In$_{2}$Si$_{2}$O$_{7}$ (indium disilicate) in P2$_{1}$/m by GGA-PBEsol -> theoretical electronic band gap 2.27 eV
C$_{4}$H$_{6}$N$_{6}$O$_{3}$ in C2/c, at 4 gigapascals by HSE06+D3 -> theoretical electronic band gap 3.46 eV
MnCo$_{4}$Pd in P2/m by vdW-DF-cx -> theoretical electronic band gap 0.00 eV
BaCa$_{2}$NP in P4/mmm, in the SrCa$_{2}$NP lattice by GGA-PBEsol -> theoretical electronic band gap 0.00 eV
Na$_{2}$AgAuTe$_{2}$ in P-6m2 by AM05 -> theoretical electronic band gap 0.00 eV
C$_{10}$H$_{6}$Cl$_{2}$AuI$_{4}$N$_{2}$ in P-1, -3% biaxial (001) strain at constant perpendicular cell length by HSE06+D3(BJ) -> theoretical electronic band gap 0.00 eV
Ti$_{3}$VB$_{4}$ in Cm by TM -> theoretical electronic band gap 0.00 eV
CI3F3Si in C2/m, at 4.5 GPa by HSE06+D3 -> theoretical electronic band gap 3.51 eV